At the r2SCAN level, an O atom (bonded to 2 In and 2 Ga; 3.36 Å from the defect) at an O vacancy (charge +2; the missing O was bonded to 3 Ga; nearest metals Ga at 1.9 Å, Ga at 1.9 Å, Ga at 2.4 Å, Zn at 2.7 Å and Zn at 3.1 Å) in a-InGaZnO (In:Ga:Zn = 1:3:2) (remark: not checked against measurements; a learned potential made the glass; without the cell's charged background, about 0.2 eV higher per unit of positive charge; with the core hole its sign may differ) shows an initial-state ΔBE(O 1s) vs. the O mean in the defect-free film of 0.70 eV and an O 1s binding energy shift in the initial-state approximation, relative to the same atom without the defect of 0.28 eV.